Computed values

Compound	System	Method	Remark	Thermodynamic threshold energy at 0 K [eV]
the gas-phase dissociative ionization e⁻ + C6F14 → CF3CFCF2CF2CF2CF3 + F⁺ + 2 e⁻	parent molecule: perfluorohexane	B2GP-PLYP-D3(BJ)//ωB97X-D3(BJ)	this method's mean absolute error is over its lab check's limit	22.15
gas-phase dissociative ionization e⁻ + SiMe2(NH2) → SiMe(NH2)⁺ + CH3 + 2 e⁻	-	PBE0-D3(BJ)//ωB97X-D3(BJ)	not checked against measurements	9.96